Calculated properties

With r2SCAN with HSE06 band edges, we obtain for Co_Zn in ordered Mg0.125Zn0.875Se (F-43m, #216) (ordered compound, not a random alloy, Wyckoff site 4b, 4 × Se at d_avg = 2.47 Å) (remark: this method missed its lab check on levels) a ZPL position for hole capture by a center of charge -1 of 2.30 eV, a lattice relaxation energy for hole capture by the -1 charge state of 0.18 eV, a mean energy of the phonons coupled to hole capture by a centre of charge -1 of 23 meV, a lower bound on the Huang–Rhys factor S for hole capture in charge state -1 of 8.1, a classical activation energy for non-radiative capture of a hole by the defect with charge -1 of 6.13 eV and a FWHM at 300 K of the luminescence from hole capture by a centre of charge -1 of 0.24 eV.

With HSE, we obtain for interstitial H near the interface of HfO2 on Ge(001) (5.3 Å into the Ge from interface 2, the lower (001) face of Ge against HfO2, bonded to 2 Ge at charge +1, bonded to 1 Ge at charge -1) (remark: one site in one model; its depth differs with its charge) a total spin magnetic moment (q = +1) of 0.00 μ_B, a shortest interatomic distance from the H atom to a bonded neighbour, Ge, charge state +1 of 1.658 Å and a Q(H) from IAO analysis, charge state +1 of -0.10 e.

With PBEsol on HSE06 geometries, we obtain for the C_N–V_N pair in c-BN (charge -1, spin 1/2, about Cs symmetry, nucleus: B with 4 N at 1.55 to 1.57 Å, 4.5 Å from the atom with the most spin) an a_iso(¹¹B) of 7.49 MHz, a b(¹¹B) (A∥ = a + 2b) of 0.82 MHz, a ¹¹B quadrupolar coupling constant CQ of -0.22 MHz and a local spin population from Voronoi analysis of 0.006 electrons.

With PBEsol ΔSCF on r2SCAN+rVV10 geometries, we obtain for a C atom (in C2H5; bonded to 3 H and C) of reacted GaEt3 (split into C4H10Ga (on Al and N) and C2H5 (on Al)) on clean AlN(10-10) (areal coverage of 1.08 per square nanometer) (remark: not checked against measurements; other products may be lower) a ΔEB(C 1s) relative to C bound to 3 H and C in the free Ga(C2H5)3 molecule of -1.01 eV.

With HSE06 ΔSCF on r2SCAN+rVV10 geometries, we obtain for a C atom (bonded to 3 H and O) of intact adsorbed MeOH on fluorinated (110)-oriented rutile TiO2 with surface F densities of 5.2 nm⁻² (terminal) and 5.2 nm⁻² (bridging) (areal coverage of 0.87 per square nanometer) (remark: not checked against measurements; one of several forms of this termination; the surface is metastable, as it has a lower form) a BE(C 1s) − BE(1s of C bonded to 3 H and O in gaseous MeOH) of 0.50 eV.

Calculations on gaseous MoOI2 (name: diiodooxomolybdenum) with binary-encounter-Bethe (BEB) theory on G0W0 levels//ωB97X-D3(BJ) (remark: not checked against measurements) yield a total electron impact ionisation cross-section at 70 eV of 16.9 Å², a total electron impact ionisation cross-section at 100 eV of 15.9 Å², a total electron impact ionisation cross-section at 200 eV of 12.0 Å², a total electron impact ionisation cross-section at 500 eV of 6.87 Å² and a total electron impact ionisation cross-section at 1000 eV of 4.12 Å².

Calculations on an O vacancy with added H and OH near the interface of SiO2 on the polar faces of 4H-SiC (0.9 Å into the amorphous SiO2 from interface 1, the Si face, (0001), of 4H-SiC against SiO2) with HSE (remark: one site in one model; this method missed its lab check) yield an isotropic C-13 hyperfine coupling of the atom with the most spin at charge state +1 of 92.5 MHz.

Calculations on polar orthorhombic (Pca21) ZrO2 with N on 3.12% of the anion sites and Cl on 3.12% of the anion sites (stress-free, Zr32O60N2Cl2 cell) with HSE yield a mean strain-clamped static permittivity, electronic plus ionic of 25.7, a static dielectric constant along the long a axis at fixed strain of 21.9, an ε22^S (static) of 27.0 and a static dielectric constant along the polar c axis at fixed strain of 28.2.

Calculations on the Ca_Ga–In_Ga pair in GaN (charge 0, spin 1/2, about C1 symmetry, nucleus: N with 4 Ga at 1.92 to 1.96 Å, 2.88 Å from the atom with the most spin) with PBEsol on HSE06 geometries yield a ¹⁴N Fermi contact hyperfine constant of 2.02 MHz, a dipolar hyperfine coupling T of ¹⁴N (A∥ = A_iso + 2T) of 3.15 MHz, a ¹⁴N NQCC of 0.25 MHz and a local spin population from Voronoi analysis of 0.059 electrons.

Calculations on a Hf atom (bonded to 4 O, and to 2 O of the surface) of intact adsorbed Hf(OMe)4 on OH-terminated m-ZrO2(-111) (4.5 bridging OH nm⁻²) (areal coverage of 0.75 per square nanometer) with r2SCAN ΔSCF on r2SCAN+rVV10 geometries (remark: its lab check passed, but had no case like this; its calibration, in a metal, may not carry over; a bond of the surface opens; less sure for a transition metal in a compound) yield a Hf 4f7/2 BE (vs. E_vac of the adsorbate-free surface, one-point calibration to experiment) of 20.93 eV.

With r2SCAN on HSE06 geometries, we obtain for the Te_Si–V_Si pair in Si (net charge 0, S = 1 spin state, roughly trigonal (C_3v)) (remark: such values missed their lab check; the ground state is unsure; not corrected for spin contamination) an electron spin dipole-dipole part of the fine-structure parameter D of 521 MHz and an absolute value of the rhombic ZFS parameter E (spin-spin part) of 0.00 MHz.

With r²SCAN, we obtain for the V_O–H_i pair in zircon (ZrSiO4) (charge -3, C1 symmetry, local vibrational mode: the 2nd highest of 3) a fraction of the mode's kinetic energy localized on the defect's H atom of 0.97 and an inclination to the c axis of the motion of the hydrogen atom in the defect of 67 degrees.